Calculated properties

InGa3O6 (R3)
functional: HSE06
formation enthalpy: -1.8 eV per atom

Th3OsGa2Al3 (P-62m)
functional: r²SCAN
density: 9.35 g/cm^3
E_hull (compound itself excluded from the hull): -18 meV atom⁻¹
cohesive energy: 5.35 eV per atom
DOS at the Fermi level: 0.39 per eV per atom